{"formula": "h-BN", "sg": "P63/mmc", "case": "interstitial H, net spin 1 μB at charge 0 and 0 μB at charge -1", "xc": "DD-r2SCAN", "remark": "one charge is never the lowest (negative U); such values missed their lab check", "emission FWHM at 0 K for electron capture in charge state 0 [eV]": 0.75, "spectral width of the emission at T = 0 K (h⁺ capture, initial q = -1) [eV]": 0.56}
{"formula": "wurtzite ZnO", "sg": "P63mc", "case": "Os on Zn's site, net spin 1 μB at charge +3 and 0 μB at charge +2", "xc": "hybrid DFT (HSE06)", "remark": "such values missed their lab check", "emission FWHM at 0 K for electron capture in charge state +3 [eV]": 0.45}
{"formula": "cubic yttrium oxide", "case": "Ge_Y, on the Y site with 6 O neighbours at a mean 2.28 Å, net spin 1 μB at charge -2 and 0 μB at charge -3", "xc": "hybrid DFT (HSE06)", "remark": "the host also self-traps holes; such values missed their lab check", "spectral width of the emission at T = 0 K (h⁺ capture, initial q = -3) [eV]": 0.49}
{"formula": "wurtzite GaN", "sg": "P63mc", "case": "O on N's site next to a vacancy of N, net spin 0 μB at charge +2 and 1 μB at charge +1, in a metastable form at charge +2", "xc": "HISS", "remark": "the pair isn't bound at some charges; such values missed their lab check", "spectral width of the emission at T = 0 K (h⁺ capture, initial q = +1) [eV]": 0.43}
{"formula": "3C-silicon carbide", "sg": "F-43m", "case": "Cu_Si, net spin 3 μB at charge 0 and 2 μB at charge -1", "xc": "DFT (r2SCAN)", "remark": "the spin is unsure; such values missed their lab check", "emission FWHM at 0 K for electron capture in charge state 0 [eV]": 0.31, "spectral width of the emission at T = 0 K (h⁺ capture, initial q = -1) [eV]": 0.31}
{"formula": "bixbyite indium oxide", "case": "v_In–F_O, on the In site with 6 O neighbours at a mean 2.19 Å, net spin 2 μB at charge +2 and 1 μB at charge +1", "xc": "HISS", "remark": "the same atoms are lower as another defect; such values missed their lab check", "emission FWHM at 0 K for electron capture in charge state +2 [eV]": 0.50}
{"formula": "gallium phosphide", "case": "Cu_Ga, net spin 1 μB at charge -1 and 0 μB at charge -2", "xc": "DFT (r2SCAN)", "remark": "such values missed their lab check", "emission FWHM at 0 K for electron capture in charge state -1 [eV]": 0.12, "spectral width of the emission at T = 0 K (h⁺ capture, initial q = -2) [eV]": 0.11}
{"formula": "IGZO", "sg": "P2/m", "case": "F_i–Al_Ga, with its cations ordered, net spin 1 μB at charge 0 and 0 μB at charge -1", "xc": "DD-r2SCAN", "remark": "such values missed their lab check", "emission FWHM at 0 K for electron capture in charge state 0 [eV]": 0.50}
{"formula": "β-gallium oxide", "sg": "C2/m", "case": "Au_Ga, on the Ga site with 6 O neighbours at a mean 2.00 Å, net spin 1 μB at charge +1 and 0 μB at charge 0", "xc": "hybrid DFT (HSE06)", "remark": "such values missed their lab check", "emission FWHM at 0 K for electron capture in charge state +1 [eV]": 0.58}
{"formula": "aluminum nitride", "case": "Ta_Al, net spin 1 μB at charge +1 and 2 μB at charge 0", "xc": "DD-r2SCAN", "remark": "such values missed their lab check", "emission FWHM at 0 K for electron capture in charge state +1 [eV]": 0.50}
{"formula": "theta-alumina", "case": "F_O, on the O site with 3 Al neighbours at a mean 1.79 Å, net spin 1 μB at charge 0 and 0 μB at charge -1, in a metastable form at charge -1", "xc": "DFT (r2SCAN)", "remark": "one charge is never the lowest (negative U); such values missed their lab check", "spectral width of the emission at T = 0 K (h⁺ capture, initial q = -1) [eV]": 0.73}
{"formula": "cubic diamond (carbon)", "case": "H_i–Si_C, net spin 1 μB at charge 0 and 0 μB at charge -1, in a metastable form at charge -1", "xc": "hybrid DFT (HSE06)", "remark": "the pair isn't bound at some charges; such values missed their lab check", "emission FWHM at 0 K for electron capture in charge state 0 [eV]": 0.31, "spectral width of the emission at T = 0 K (h⁺ capture, initial q = -1) [eV]": 0.29}
{"formula": "zinc-blende SiGe", "sg": "F-43m", "case": "Ir_Si, an ordered alloy, net spin 1 μB at charge 0 and 0 μB at charge -1", "xc": "HISS", "remark": "the same atoms are lower as another defect; the spin is unsure; such values missed their lab check", "emission FWHM at 0 K for electron capture in charge state 0 [eV]": 0.11, "spectral width of the emission at T = 0 K (h⁺ capture, initial q = -1) [eV]": 0.13}
{"formula": "HZO", "sg": "Pc", "case": "H_i–v_O, on the O site with 1 Hf + 2 Zr neighbours at a mean 2.11 Å, net spin 0 μB at charge +1 and 1 μB at charge 0", "xc": "DD-r2SCAN", "remark": "one charge is never the lowest (negative U); the host also self-traps holes; such values missed their lab check", "spectral width of the emission at T = 0 K (h⁺ capture, initial q = 0) [eV]": 0.52}
{"formula": "indium phosphide", "case": "Re_In, net spin 2 μB at charge +2 and 1 μB at charge +1", "xc": "HISS", "remark": "such values missed their lab check", "emission FWHM at 0 K for electron capture in charge state +2 [eV]": 0.13}
{"formula": "hexagonal lanthanum oxide", "sg": "P-3m1", "case": "F_O, on the O site with 6 La neighbours at a mean 2.73 Å, net spin 0 μB at charge +1 and 1 μB at charge 0", "xc": "HISS", "remark": "the host also self-traps holes; such values missed their lab check", "spectral width of the emission at T = 0 K (h⁺ capture, initial q = 0) [eV]": 0.50}
{"formula": "α-quartz silica", "sg": "P3_221", "case": "v_Si–P_Si, net spin 1 μB at charge 0 and 0 μB at charge -1, in a metastable form at charge 0", "xc": "HISS", "remark": "such values missed their lab check", "emission FWHM at 0 K for electron capture in charge state 0 [eV]": 0.86}